Calculated properties

An In atom (with a share of the trapped electrons; neighbours O at 2.12, 2.25, 2.27 and 2.29 Å; nearest metal Ga at 2.75 Å; 1.97 Å from the defect) at an O vacancy holding one H (charge -1; as H on metal; the missing O was bonded to 2 In and 1 Ga; nearest metals Ga at 1.5 Å, In at 2.0 Å, In at 2.6 Å, In at 3.2 Å and Ga at 3.2 Å) in amorphous In-Ga oxide (In:Ga = 2:1) was studied in HSE06 ΔSCF on r²SCAN geometries (remark: not checked against measurements; a learned potential made the glass; it may ionize in a larger cell; metals trap two of the electrons, and in HSE06 such forms are almost never as stable as charge +1; without the cell's charged background, about 0.2 eV higher per unit of positive charge), where its In 3d core-level binding energy shift relative to the In average in the defect-free film equals -0.53 eV. Within LAK ΔSCF on r²SCAN geometries, an In atom (with a share of the trapped electrons; neighbours O at 2.11, 2.12, 2.25 and 2.44 Å; nearest metal Ga at 2.67 Å; 4.56 Å from the defect) at interstitial H (charge -1; as a hydroxyl; nearest metals Zn at 2.5 Å, Zn at 2.6 Å, Zn at 2.6 Å, Zn at 2.6 Å and In at 2.7 Å) in amorphous In-Ga-Zn oxide (In:Ga:Zn = 1:1:2) (remark: not checked against measurements; a learned potential made the glass; it may ionize in a larger cell; metals trap two of the electrons, and in HSE06 such forms are almost never as stable as charge +1; includes a lasting rearrangement of the glass; without the cell's charged background, about 0.2 eV higher per unit of positive charge) is found to have an In 3d core-level binding energy shift relative to the In average in the defect-free film of -0.31 eV. An In atom (with a share of the trapped electrons; neighbours O at 2.10, 2.16, 2.16 and 2.58 Å; nearest metal In at 2.75 Å; 3.05 Å from the defect) at interstitial H (charge -1; as a hydroxyl; nearest metals In at 2.6 Å, In at 2.7 Å, In at 2.7 Å, In at 2.9 Å and In at 2.9 Å) in amorphous-phase In2O3 was studied in LAK ΔSCF on r²SCAN geometries (remark: not checked against measurements; a learned potential made the glass; metals trap two of the electrons, and in HSE06 such forms are almost never as stable as charge +1; includes a lasting rearrangement of the glass; without the cell's charged background, about 0.2 eV higher per unit of positive charge), where its In 3d core-level binding energy shift relative to the In average in the defect-free film equals -0.37 eV. Within HSE06 ΔSCF on r²SCAN geometries, an In atom (with a share of the trapped electrons; neighbours O at 2.06, 2.13, 2.16 and 2.21 Å; nearest metal In at 3.02 Å; 2.19 Å from the defect) at an O vacancy (charge 0; the missing O was bonded to 3 In; nearest metals In at 1.8 Å, In at 1.9 Å, In at 2.2 Å, Zn at 3.4 Å and Zn at 3.5 Å) in amorphous In-Zn-O with In:Zn = 5:1 (remark: not checked against measurements; a learned potential made the glass; it may ionize in a larger cell; includes a lasting rearrangement of the glass) is found to have an In 3d core-level binding energy shift relative to the In average in the defect-free film of 0.21 eV. An In atom (neighbours O at 2.07, 2.13, 2.14, 2.16 and 2.26 Å; nearest metal Zn at 3.09 Å; 3.61 Å from the defect) at interstitial H (charge +1; as a hydroxyl; nearest metals In at 2.5 Å, In at 2.6 Å, Zn at 2.6 Å, In at 2.7 Å and Zn at 2.7 Å) in amorphous In-Ga-Zn oxide (In:Ga:Zn = 5:1:3) was studied in LAK ΔSCF on r²SCAN geometries (remark: not checked against measurements; a learned potential made the glass; without the cell's charged background, about 0.2 eV higher per unit of positive charge), where its In 3d core-level binding energy shift relative to the In average in the defect-free film equals 0.21 eV. Within HSE06 ΔSCF on r²SCAN geometries, an In atom (with a share of the trapped electrons; neighbours O at 2.09, 2.15 and 2.17 Å; nearest metal Zn at 2.60 Å; 4.52 Å from the defect) at interstitial H (charge -1; as a hydroxyl; nearest metals Zn at 2.4 Å, In at 2.6 Å, Ga at 2.6 Å, In at 2.7 Å and In at 2.9 Å) in amorphous In-Ga-Zn-O (In:Ga:Zn = 3:1:1) (remark: not checked against measurements; a learned potential made the glass; metals trap two of the electrons, and in HSE06 such forms are almost never as stable as charge +1; includes a lasting rearrangement of the glass; without the cell's charged background, about 0.2 eV higher per unit of positive charge) is found to have an In 3d core-level binding energy shift relative to the In average in the defect-free film of -0.30 eV. An In atom (with a share of the trapped electrons; neighbours O at 2.10, 2.18, 2.29, 2.35 and 2.39 Å; nearest metal In at 2.79 Å; 2.73 Å from the defect) at interstitial H (charge -1; as a hydroxyl; nearest metals Ga at 2.3 Å, Ga at 2.6 Å, In at 2.6 Å, Ga at 2.7 Å and In at 2.7 Å) in amorphous In-Ga-O with In:Ga = 1:1 was studied in LAK ΔSCF on r²SCAN geometries (remark: not checked against measurements; a learned potential made the glass; metals trap two of the electrons, and in HSE06 such forms are almost never as stable as charge +1; includes a lasting rearrangement of the glass; without the cell's charged background, about 0.2 eV higher per unit of positive charge), where its In 3d core-level binding energy shift relative to the In average in the defect-free film equals -0.30 eV. An In atom (neighbours O at 2.05, 2.10, 2.11, 2.12 and 2.32 Å; nearest metal In at 3.08 Å; 2.45 Å from the defect) at an O vacancy (charge +2; the missing O was bonded to 2 In and 1 Ga; nearest metals Ga at 2.3 Å, In at 2.5 Å, In at 2.5 Å, Ga at 2.6 Å and In at 2.9 Å) in amorphous In-Ga-O with In:Ga = 3:1 was studied in LAK ΔSCF on r²SCAN geometries (remark: not checked against measurements; a learned potential made the glass; without the cell's charged background, about 0.2 eV higher per unit of positive charge), where its In 3d core-level binding energy shift relative to the In average in the defect-free film equals 0.80 eV. An In atom (with a share of the trapped electrons; neighbours O at 2.14, 2.16, 2.21 and 2.62 Å; nearest metal Zn at 2.65 Å; 3.39 Å from the defect) at interstitial H (charge -1; as a hydroxyl; nearest metals Zn at 2.4 Å, Zn at 2.6 Å, In at 2.7 Å, In at 2.8 Å and In at 2.8 Å) in amorphous In-Zn-O with In:Zn = 2:1 was studied in HSE06 ΔSCF on r²SCAN geometries (remark: not checked against measurements; a learned potential made the glass; it may ionize in a larger cell; metals trap two of the electrons, and in HSE06 such forms are almost never as stable as charge +1; without the cell's charged background, about 0.2 eV higher per unit of positive charge), where its In 3d core-level binding energy shift relative to the In average in the defect-free film equals -0.53 eV. Within PBEsol ΔSCF on r²SCAN geometries, Rh on In's site in zinc-blende InP (F-43m) (charge +2, atom: In with 4 P at 2.55 to 2.65 Å, 4.1 Å from the defect) (remark: such values missed their lab check, which had only other elements; one k-point can split like atoms by about 0.3 eV) is found to have a ΔBE(In 3d) vs. defect-free bulk of 0.34 eV. Within LAK ΔSCF on r²SCAN geometries, a metal with a share of the trapped electrons at interstitial H (charge -1; with two electrons trapped on metals) in amorphous In-Ga-Zn-O (In:Ga:Zn = 2:3:1) (remark: not checked against measurements; a learned potential made the glass; without the cell's charged background, about 0.2 eV higher per unit of positive charge; some sites may ionize in a larger cell; some sites aren't minima in HSE06; some sites include a lasting rearrangement of the glass; most sites are probably less stable than at charge +1) is found to have a mean In 3d core-level binding-energy shift over 33 In sites (relative to the In mean in the defect-free film) of -0.51 eV, an In 3d XPS binding-energy shift from the element's average in the defect-free film (lowest of 33 sites occupied by In) of -1.37 eV, a shift in In 3d core-electron binding energy (ΔCEBE) from the In average of the film without defects, maximum of 33 indium sites of -0.01 eV, a site-averaged In 3d CLS in 3-fold oxygen coordination (7 sites, site BE minus mean In BE in the defect-free film) of -0.41 eV, a site-averaged In 3d CLS in 4-fold oxygen coordination (22 sites, site BE minus mean In BE in the defect-free film) of -0.54 eV and a site-averaged In 3d CLS in 5-fold oxygen coordination (4 sites, site BE minus mean In BE in the defect-free film) of -0.48 eV. An In atom (neighbours O at 2.07, 2.10, 2.16, 2.17, 2.19 and 2.33 Å; nearest metal Ga at 3.11 Å) in amorphous In-Ga-O with In:Ga = 1:5 (quenched sample no. 4, free of defects) was studied in HSE06 ΔSCF on r²SCAN geometries (remark: not checked against measurements; a learned potential made the glass), where its In 3d core-level binding energy shift relative to the In average in the defect-free film equals -0.29 eV. An In atom (neighbours O at 2.02, 2.06, 2.11, 2.25 and 2.27 Å; nearest metal Zn at 3.14 Å; 2.31 Å from the defect) at an O vacancy (charge +2; the missing O was bonded to 2 In and 2 Zn; nearest metals Zn at 1.7 Å, In at 2.2 Å, In at 2.3 Å, Zn at 2.9 Å and Zn at 3.2 Å) in amorphous In-Zn oxide (In:Zn = 1:2) was studied in r²SCAN ΔSCF (remark: not checked against measurements; a learned potential made the glass; without the cell's charged background, about 0.2 eV higher per unit of positive charge), where its In 3d core-level binding energy shift relative to the In average in the defect-free film equals -0.06 eV. Within HSE06 ΔSCF, an In atom (bonded to 6 O at 2.08 to 2.41 Å; 2.8 Å from the defect's centre; 0.7 Å into the amorphous InGaZnO4 from the interface) at an O vacancy with added N (charge +5; 1.9 Å into the amorphous InGaZnO4 from the interface) in a stack of a-Al2O3 on a-InGaZnO4 (remark: atoms' shifts narrowly missed their lab check; one small model of the interface; includes a wider rearrangement of the stack; an unsure alignment; atoms move off their sites; the passivant doesn't stay bonded at the defect) is found to have an In 3d binding energy shift relative to the average inside the defect-free amorphous InGaZnO4 of 1.16 eV. An In atom (with a share of the trapped electrons; neighbours O at 2.08, 2.23, 2.41 and 2.51 Å; nearest metal Ga at 2.69 Å; 1.58 Å from the defect) at an O vacancy holding one H (charge -1; as H on metal; the missing O was bonded to 1 In and 2 Ga; nearest metals Ga at 1.5 Å, In at 1.6 Å, Ga at 2.3 Å, Ga at 3.3 Å and In at 3.4 Å) in amorphous In-Ga-O with In:Ga = 1:2 was studied in HSE06 ΔSCF on r²SCAN geometries (remark: not checked against measurements; a learned potential made the glass; metals trap two of the electrons, and in HSE06 such forms are almost never as stable as charge +1; without the cell's charged background, about 0.2 eV higher per unit of positive charge), where its In 3d core-level binding energy shift relative to the In average in the defect-free film equals -0.34 eV. An In atom (bonded to 5 O at 2.02 to 2.20 Å; 2.9 Å from the defect's centre; 1.1 Å into the amorphous In3GaZn2O8 from the interface) at interstitial O (charge 0; 1.0 Å into the amorphous HfO2 from the interface) in a stack of a-HfO2 on a-In3GaZn2O8 was studied in r²SCAN ΔSCF on HSE06 geometries (remark: atoms' shifts narrowly missed their lab check; one small model of the interface), where its In 3d binding energy shift relative to the average inside the defect-free amorphous In3GaZn2O8 equals -0.02 eV. An In atom (with a share of the trapped electrons; neighbours O at 2.07, 2.14, 2.15 and 2.15 Å; nearest metal In at 2.95 Å; 4.33 Å from the defect) at interstitial H (charge -1; as a hydroxyl; nearest metals In at 2.4 Å, In at 2.5 Å, In at 2.7 Å, In at 2.9 Å and Ga at 3.2 Å) in amorphous In-Ga-Zn-O (In:Ga:Zn = 10:1:1) was studied in HSE06 ΔSCF on r²SCAN geometries (remark: not checked against measurements; a learned potential made the glass; it may ionize in a larger cell; metals trap two of the electrons, and in HSE06 such forms are almost never as stable as charge +1; includes a lasting rearrangement of the glass; without the cell's charged background, about 0.2 eV higher per unit of positive charge), where its In 3d core-level binding energy shift relative to the In average in the defect-free film equals -0.04 eV. Within HSE06 ΔSCF on r²SCAN geometries, an In atom (neighbours O at 2.09, 2.17, 2.18, 2.20, 2.24 and 2.30 Å; nearest metal Ga at 3.13 Å) in amorphous In-Ga-Zn-O (In:Ga:Zn = 4:1:1) (quenched sample no. 5, free of defects) (remark: not checked against measurements; a learned potential made the glass) is found to have an In 3d core-level binding energy shift relative to the In average in the defect-free film of 0.10 eV. The tellurium-beryllium pair (Te_{As}–Be_{Ga}) in CuAu-I ordered GaInAs2 (In and Ga in alternate (001) planes (the real alloy is mostly random), charge 0, atom: In with 3 As at 2.60 to 2.61 Å and 1 Te at 2.84 Å, 2.8 Å from the defect) was studied in r²SCAN ΔSCF (remark: such values missed their lab check, which had only other elements; one k-point can split like atoms by about 0.3 eV), where its ΔBE(In 3d) vs. defect-free bulk equals 0.21 eV, its initial-state In 3d binding-energy shift with respect to the pristine crystal equals 0.21 eV and its final-state contribution to the In 3d core-level shift relative to the perfect crystal equals 0.00 eV. A metal with a share of the trapped electrons at an O vacancy holding one H (charge -1; with two electrons trapped on metals) in amorphous In-Zn oxide (In:Zn = 1:3) was studied in r²SCAN ΔSCF (remark: not checked against measurements; a learned potential made the glass; without the cell's charged background, about 0.2 eV higher per unit of positive charge; most sites may ionize in a larger cell; some sites aren't minima in HSE06; some sites include a lasting rearrangement of the glass; most sites are probably less stable than at charge +1), where its mean In 3d core-level binding-energy shift over 21 In sites (relative to the In mean in the defect-free film) equals -0.42 eV, its In 3d XPS binding-energy shift from the element's average in the defect-free film (lowest of 21 sites occupied by In) equals -0.86 eV, its shift in In 3d core-electron binding energy (ΔCEBE) from the In average of the film without defects, maximum of 21 indium sites equals -0.03 eV, its site-averaged In 3d CLS in 3-fold oxygen coordination (3 sites, site BE minus mean In BE in the defect-free film) equals -0.26 eV, its site-averaged In 3d CLS in 4-fold oxygen coordination (11 sites, site BE minus mean In BE in the defect-free film) equals -0.47 eV and its site-averaged In 3d CLS in 5-fold oxygen coordination (3 sites, site BE minus mean In BE in the defect-free film) equals -0.47 eV. Within HSE06 ΔSCF on r²SCAN geometries, an In atom (with a share of the trapped electrons; neighbours O at 2.06, 2.20 and 2.30 Å; nearest metal Zn at 2.64 Å; 3.51 Å from the defect) at interstitial H (charge -1; as a hydroxyl; nearest metals Ga at 2.6 Å, Ga at 2.7 Å, In at 2.9 Å, Ga at 3.0 Å and Ga at 3.4 Å) in amorphous InGaZnO4 (remark: not checked against measurements; a learned potential made the glass; metals trap two of the electrons, and in HSE06 such forms are almost never as stable as charge +1; includes a lasting rearrangement of the glass; without the cell's charged background, about 0.2 eV higher per unit of positive charge) is found to have an In 3d core-level binding energy shift relative to the In average in the defect-free film of -0.22 eV. An In atom (with a share of the trapped electrons; neighbours O at 2.15 and 2.55 Å; H at 2.34 Å; nearest metal Zn at 2.95 Å; 2.34 Å from the defect) at an O vacancy with one H 3.7 Å away (charge -1; as H on metal; the missing O was bonded to 1 In, 1 Ga and 1 Zn; the metals nearest to the vacant site are In at 2.2 Å, In at 2.6 Å, Ga at 3.3 Å, Zn at 3.6 Å and Ga at 3.8 Å) in amorphous In-Ga-Zn-O (In:Ga:Zn = 2:1:1) was studied in r²SCAN ΔSCF (remark: not checked against measurements; a learned potential made the glass; it may ionize in a larger cell; metals trap two of the electrons, and in HSE06 such forms are almost never as stable as charge +1; includes a lasting rearrangement of the glass; without the cell's charged background, about 0.2 eV higher per unit of positive charge), where its In 3d core-level binding energy shift relative to the In average in the defect-free film equals -0.57 eV. Within LAK ΔSCF on r²SCAN geometries, an In atom (neighbours O at 2.11, 2.12, 2.15 and 2.15 Å; H at 1.88 Å; nearest metal In at 3.19 Å; 1.88 Å from the defect) at interstitial H (charge -1; as H on metal; nearest metals In at 1.9 Å, In at 2.0 Å, In at 2.6 Å, In at 3.2 Å and In at 3.5 Å) in amorphous In-Zn-O with In:Zn = 1:1 (remark: not checked against measurements; a learned potential made the glass; usually not the lowest form at this charge; without the cell's charged background, about 0.2 eV higher per unit of positive charge) is found to have an In 3d core-level binding energy shift relative to the In average in the defect-free film of -0.10 eV. Within HSE06 ΔSCF on r²SCAN geometries, In on Ge's site next to Si on Ge's site in diamond-cubic Ge (Fd-3m) (at the measured lattice, charge -1, atom: In with 1 Si at 2.52 Å and 3 Ge at 2.56 Å, part of the defect) (remark: such values missed their lab check, which had only other elements; one k-point can split like atoms by about 0.3 eV) is found to have an In 3d BE shift referenced to the indium-on-germanium defect with charge -1 of -0.01 eV. An In atom (bonded to 6 O at 2.03 to 2.27 Å; bonded to the added O; 4.6 Å into the amorphous InGaZnO4 from the interface) at interstitial O (charge -2; 3.6 Å into the amorphous InGaZnO4 from the interface) in a stack of a-SiO2 on a-InGaZnO4 was studied in r²SCAN ΔSCF on HSE06 geometries (remark: atoms' shifts narrowly missed their lab check; one small model of the interface; includes a wider rearrangement of the stack), where its In 3d binding energy shift relative to the average inside the defect-free amorphous InGaZnO4 equals -1.01 eV. An In atom (with a share of the trapped electrons; neighbours O at 2.13, 2.17 and 2.17 Å; nearest metal In at 2.90 Å; 3.88 Å from the defect) at interstitial H (charge -1; as a hydroxyl; nearest metals Zn at 2.6 Å, Zn at 2.7 Å, Ga at 2.7 Å, In at 2.8 Å and Ga at 2.9 Å) in amorphous In-Ga-Zn-O (In:Ga:Zn = 1:3:2) was studied in r²SCAN ΔSCF (remark: not checked against measurements; a learned potential made the glass; metals trap two of the electrons, and in HSE06 such forms are almost never as stable as charge +1; without the cell's charged background, about 0.2 eV higher per unit of positive charge), where its In 3d core-level binding energy shift relative to the In average in the defect-free film equals -0.24 eV. In on Zn's site next to a vacancy of Se in zinc-blende ZnSe (F-43m) (charge +1, atom: In with 3 Se at 2.83 to 2.84 Å and 3 Zn at 3.55 to 3.62 Å, part of the defect) was studied in HSE06 ΔSCF on r²SCAN geometries (remark: such values missed their lab check, which had only other elements), where its In 3d BE shift referenced to the indium-on-zinc defect with charge +1 equals -0.73 eV. An In atom (with a share of the trapped electrons; neighbours O at 2.15, 2.18, 2.20, 2.27 and 2.31 Å; nearest metal Zn at 2.62 Å; 2.53 Å from the defect) at interstitial H (charge -1; as a hydroxyl; nearest metals Ga at 2.4 Å, In at 2.5 Å, Ga at 2.5 Å, Zn at 2.6 Å and Zn at 2.6 Å) in amorphous In-Ga-Zn-O (In:Ga:Zn = 5:1:6) was studied in HSE06 ΔSCF on r²SCAN geometries (remark: not checked against measurements; a learned potential made the glass; it may ionize in a larger cell; metals trap two of the electrons, and in HSE06 such forms are almost never as stable as charge +1; includes a lasting rearrangement of the glass; without the cell's charged background, about 0.2 eV higher per unit of positive charge), where its In 3d core-level binding energy shift relative to the In average in the defect-free film equals -0.80 eV. Within r²SCAN ΔSCF, the sulfur-indium pair (S_{O}–In_{Hf}) in baddeleyite-type HfO2 (charge -1, on the O site with 3 Hf at 2.04 to 2.14 Å, atom: In with 5 O at 2.08 to 2.35 Å and 1 S at 2.32 Å, part of the defect) (remark: such values missed their lab check, which had only other elements) is found to have an In 3d BE shift referenced to the indium-on-hafnium defect with charge -1 of -0.06 eV, an initial-state contribution to the In 3d core-level shift relative to substitutional In on the Hf site in charge state -1 of 0.15 eV and a core-hole screening contribution to the In 3d binding-energy shift with respect to substitutional In_Hf with charge -1 of -0.21 eV. Cl on Te's site next to In on Cd's site in zinc-blende CdTe (F-43m) (charge 0, atom: In with 3 Te at 3.10 Å and 1 Cl at 3.31 Å, part of the defect) was studied in PBEsol ΔSCF on r²SCAN geometries (remark: such values missed their lab check, which had only other elements), where its In 3d BE shift referenced to the indium-on-cadmium defect with charge +1 equals -1.19 eV. Within HSE06 ΔSCF on r²SCAN geometries, the nearest metal to an H on metal at an O vacancy holding one H (charge +1) in amorphous In-Ga-Zn-O (In:Ga:Zn = 3:2:1) (remark: not checked against measurements; a learned potential made the glass; without the cell's charged background, about 0.2 eV higher per unit of positive charge; some sites include a lasting rearrangement of the glass) is found to have an In 3d XPS binding-energy shift from the element's average in the defect-free film (lowest of 10 sites occupied by In) of -0.25 eV, a shift in In 3d core-electron binding energy (ΔCEBE) from the In average of the film without defects, maximum of 10 indium sites of 0.85 eV, a mean core-level binding-energy shift ΔE_B of In 3d (4 sites bonded to 4 O and 1 H, zero at the In average of the defect-free film) of 0.23 eV and a mean core-level binding-energy shift ΔE_B of In 3d (6 sites bonded to 5 O and 1 H, zero at the In average of the defect-free film) of -0.01 eV. An In atom (neighbours O at 2.11, 2.12, 2.14, 2.18 and 2.24 Å; nearest metal Zn at 3.13 Å; 2.67 Å from the defect) at interstitial H (charge +1; as a hydroxyl; nearest metals Zn at 2.4 Å, Zn at 2.4 Å, Zn at 2.4 Å, Zn at 2.6 Å and In at 2.7 Å) in amorphous In-Ga-Zn-O (In:Ga:Zn = 1:1:4) was studied in r²SCAN ΔSCF (remark: not checked against measurements; a learned potential made the glass; includes a lasting rearrangement of the glass; without the cell's charged background, about 0.2 eV higher per unit of positive charge), where its In 3d core-level binding energy shift relative to the In average in the defect-free film equals 0.26 eV.